{"compound": "Sc4Ti3O12", "space_group": "R-3", "method": "r2SCAN", "total magnetic moment per atom [μB per atom]": 0.00}
{"compound": "Ba3As4", "space_group": "Fdd2", "method": "HSE06", "calculated bandgap [eV]": 1.02}
{"compound": "FeMn2Sn", "space_group": "Imm2", "method": "r2SCAN", "incompressibility [GPa]": 92}
{"compound": "AlMgSc3", "space_group": "Cmcm", "method": "r2SCAN", "ΔEf [eV/atom]": -0.23}
{"compound": "BBi3Zr5(10-10) slab", "space_group": "P63/mcm", "method": "the study of adsorption in BEEF-vdW (on RPBE's structures)", "standard deviation of the hydrogen adsorption energy over the BEEF-vdW ensemble [eV]": 0.07}
{"compound": "Co2HoSi2(001) slab", "space_group": "I4/mmm", "system": "spin-unpolarized", "method": "r2SCAN", "work function [eV]": 2.80}
{"compound": "BeP4Si2Zn", "space_group": "I-4", "method": "G0W0 with spin-orbit coupling", "calculated bandgap [eV]": 2.15}
{"compound": "ScTi3C4", "space_group": "Pm-3m", "method": "r2SCAN", "incompressibility [GPa]": 233}
{"compound": "N4Ti4U", "space_group": "I4/m", "method": "r2SCAN", "maximum atomic magnetic moment μ_max [μ_B]": 1.50, "saturation magnetic polarisation Js [T]": 0.00, "magnitude of the spin polarisation P at the Fermi energy [%]": 0.00, "FM stabilisation energy against the most favourable competing order [meV per magnetic atom]": -16}
{"compound": "GePt5Sc(001) slab", "space_group": "P4/mmm", "method": "r2SCAN", "work function [eV]": 5.11}
{"compound": "CaAg2Al3", "space_group": "P6/mmm", "method": "r2SCAN", "ρ_calc [g cm⁻³]": 4.86, "ΔE vs. competing phases [meV atom⁻¹]": -28, "atomization energy per atom [eV/atom]": 3.40, "total density of states (TDOS) at EF [per eV per atom]": 0.25}
{"compound": "InAsS3", "space_group": "Cmc21", "system": "interstitial K", "method": "r2SCAN+rVV10, against HSE06's band edges", "defect donor level below the conduction band edge [eV]": 0.29, "defect acceptor level above the valence band edge [eV]": 1.21, "depth of the deepest CTL from the closest band edge [eV]": 0.29}
{"compound": "Ge3Mg2O8", "space_group": "P4332", "method": "HSEsol", "ΔEf [eV/atom]": -2.15}
{"compound": "Ba16Cu31NaO32", "space_group": "C2/m", "method": "r2SCAN", "total magnetic moment per atom [μB per atom]": 0.00}
{"compound": "Ge2N6Sr5", "space_group": "C2/c", "system": "anion: N", "method": "r2SCAN", "reaction energy for hydrolysis to NH3 [eV per H₂O]": -3.20}
{"compound": "Sr2Mn(PO4)(P2O7)", "space_group": "P21/c", "method": "r2SCAN+U", "ΔEf [eV/atom]": -2.85}